{"compound": "monoclinic HfO2", "space_group": "P21/c", "system": "C interstitial (C_i), overall spin moment 1 μB when the defect charge is -1, 0 μB when it is -2, metastable arrangement when it is -1", "method": "DD-r2SCAN", "remark": "one charge is never the lowest (negative U); such barriers missed their lab check, and real ones can be far lower", "classical electron-capture energy barrier from the crossing of the configuration-coordinate curves, initial charge -1 [eV]": 0.53, "electron capture barrier from Marcus theory (initial charge state -1) [eV]": 0.47}
{"compound": "monoclinic ZnGaInO4", "space_group": "P2/m", "system": "substitutional Li impurity at the Zn site (Li_Zn), Ga and Zn ordered in rows, charge +1, spin 1, about C1 symmetry, nucleus: Ga with 4 O at 1.84 to 1.87 Å, 2.66 Å from the atom with the most spin", "method": "DD-PBE0 on HSE06 geometries", "remark": "the isotropic part lacks core polarization", "⁶⁹Ga isotropic hyperfine coupling [MHz]": -17.6, "anisotropic part (A∥ − a_iso)/2 of the ⁶⁹Ga hyperfine interaction [MHz]": -0.27}
{"compound": "MeSO3H adsorbed on dried amorphous SiO2, with strained, exposed Si and 1.4 free OH per nm²", "system": "molecular adsorption, coverage 0.69 nm⁻²", "method": "HSE06-D3//r2SCAN+rVV10", "remark": "the same calculation in r2SCAN+rVV10 missed its lab check; one small patch, and a learned potential made the glass; the surface is metastable, as it has a lower form; at best metastable, as a reacted form is lower in r2SCAN+rVV10", "Ead (negative values indicate attraction to the surface) [eV]": -1.29}
{"compound": "bare Ru(0001)", "system": "surface Ru atom (bonded to 9 Ru, and to N of the adsorbate; 0.1 Å above the adsorbate-free surface's top heavy atom; one of 2 alike) beside intact adsorbed Ta(NMe2)5, coverage 0.99 per nm²", "method": "PBEsol ΔSCF on r2SCAN+rVV10 geometries", "remark": "its lab check passed, but had no case like this; at best metastable, as a reacted form is lower", "Ru 3d5/2 core-electron binding energy (CEBE) from EF on a scale anchored to one measured line [eV]": 279.82, "Ru 3d5/2 CLS relative to the substrate component [eV]": -0.17}